First-principles data

MACE-MPA-0 (machine-learned potential) predicts that Sc2Ir3Sn2 in R3m has a heat of formation of -0.74 eV per atom.

MACE-MPA-0 (machine-learned potential) gives Al2Ga4SbPAs4 in Cm a heat of formation of -0.36 eV per atom.

rev-vdW-DF2 gives MoPt4Se10 (molybdenum platinum selenide) in C2/m a heat of formation of -0.32 eV per atom.

r2SCAN+rVV10 predicts that TiMo2SSe5 in P3m1 has a heat of formation of -0.79 eV per atom.

DFT (LDA) gives ScAsS4 in I-4 a heat of formation of -0.71 eV per atom.

DFT-PBEsol predicts that intermetallic LaCdGa2Al4 in P4/mmm has a heat of formation of -0.21 eV per atom.

hybrid DFT (HSE06) predicts that intermetallic Mo3Hg in Pm-3n has a heat of formation of 0.42 eV per atom.

AM05 gives intermetallic Ca3PtPd8 in R-3m (remark: doubtful: it includes the strain energy of another functional's geometry) a heat of formation of -0.54 eV per atom.

PET-OMAD-S (machine-learned potential) predicts that intermetallic ZrAu2Al in Fm-3m has a heat of formation of -0.58 eV per atom.

MACE-MPA-0 (machine-learned potential) predicts that stillwellite-type SrBPO5 in P3221 has a heat of formation of -2.86 eV per atom.

DFT (r2SCAN) gives Nb3CrC2N2 in P3m1 a heat of formation of -0.74 eV per atom.

rVV10 predicts that C12F8N4S2 in C2/m has a heat of formation of -0.33 eV per atom.

GAM gives intermetallic Ru2CuAl4 in R-3m a heat of formation of -0.35 eV per atom.

PET-OMat-S (machine-learned potential) gives InAl2NP2 in P3m1 a heat of formation of -0.33 eV per atom.

DFT (r2SCAN) gives intermetallic CoPtMn2 in I-4m2 a heat of formation of -0.26 eV per atom.

OFR2 predicts that Sr3MoS6 in C2/m (remark: doubtful: it includes the strain energy of another functional's geometry) has a heat of formation of -1.39 eV per atom.